First-principles data

the dissociation of adsorbed SiCl4 into adsorbed SiCl3 and adsorbed Cl on the Si-terminated (011) surface of MnP-type RhSi (b < a < c setting) precovered with 20.2 Rh per nm² (1.58 nm² cell) was studied in rev-vdW-DF2 (remark: the saddle is mainly another motion than the bond's breaking), where its Si-Cl distance in the transition state (breaking bond) equals 2.10 Å, its magnitude of the transition state's imaginary frequency (rigid slab) equals 94 cm-1, its net Bader charge on the adsorbate in the transition state equals -0.12 e and its zero-point correction to the forward barrier equals -0.02 eV.

Within rev-vdW-DF2, SiH3Cl* → SiH3* + Cl* on Si-terminated C54-TiSi2(111) with preadsorbed CH3 at 10.3 nm⁻² (1.36 nm² cell) (remark: the layer has a lower arrangement that the search missed; the surface itself rearranges; counts from the reactant's rearranged layer; the top may be too high, as its layer is in a higher form than the reactant's; may include a further rebuilding of the surface; the barrier may be too low, as DFT didn't follow the whole path) is found to have a Si-Cl distance in the transition state (breaking bond) of 2.89 Å, a magnitude of the transition state's imaginary frequency (rigid slab) of 83 cm-1, a net Bader charge on the adsorbate in the transition state of -0.74 e and a zero-point correction to the forward barrier of -0.02 eV.